Calculations on hexagonal Nb4C2AsS (P-6m2, #187) with DFT-r2SCAN yield a plasma frequency of 4.65 eV, a rms Fermi velocity of 5.61 ×10⁵ m/s, a resistivity times mean free path of 14.0 ×10⁻¹⁶ Ω m², a lowest plasma frequency of 3.49 eV, a highest plasma frequency of 5.14 eV and a resistivity times mean free path along best axis of 11.6 ×10⁻¹⁶ Ω m².
Calculations on monoclinic Sr2PdCmO6 (P2_1/c, #14) with DFT-r2SCAN yield a plasma frequency of 1.64 eV, a rms Fermi velocity of 1.92 ×10⁵ m/s, a resistivity times mean free path of 39.8 ×10⁻¹⁶ Ω m², a lowest plasma frequency of 1.55 eV, a highest plasma frequency of 1.72 eV and a resistivity times mean free path along best axis of 35.8 ×10⁻¹⁶ Ω m².
With DFT-r2SCAN, we obtain for orthorhombic Mo2NbSi6 (C222, #21) a plasma frequency of 2.66 eV, a rms Fermi velocity of 3.89 ×10⁵ m/s, a resistivity times mean free path of 28.4 ×10⁻¹⁶ Ω m², a lowest plasma frequency of 2.03 eV, a highest plasma frequency of 3.59 eV and a resistivity times mean free path along best axis of 15.2 ×10⁻¹⁶ Ω m².
Calculations on orthorhombic Ga2Ag9Ca3 (Immm, #71) with DFT-r2SCAN yield a plasma frequency of 4.50 eV, a rms Fermi velocity of 6.84 ×10⁵ m/s, a resistivity times mean free path of 17.9 ×10⁻¹⁶ Ω m², a lowest plasma frequency of 3.69 eV, a highest plasma frequency of 5.66 eV and a resistivity times mean free path along best axis of 11.8 ×10⁻¹⁶ Ω m².